First-principles data

Calculations on Ta₃AlC (space group Pm3̄m, No. 221) with LAK yield an E_form of -0.14 eV per atom.

With GLLB-SC, we obtain for rock-salt MgO (at 3 gigapascals) a calculated lowest direct band-gap energy E_dir of 8.432 eV. Experiment gives MgO (rocksalt, Fm-3m) at ambient pressure a band gap of 7.5 eV (direct).

With DFT (PBEsol), we obtain for YScAlN₃ (space group P3m1, No. 156) an E_form of -1.63 eV per atom.

Calculations on RbLuS₂ (space group R3̄m, No. 166) (fixed KLuS₂ cell) with DFT (PBEsol) yield a me* of 0.45 mₑ.